ordered Al<sub>0.5</sub>Ga<sub>0.5</sub> in #12, m/n superlattice, m = 4, n = 4
functional: r2SCAN meta-GGA
average distance between Ga and its 8 nearest neighbours: 2.811 Å
average distance between Al and its 8 nearest neighbours: 2.764 Å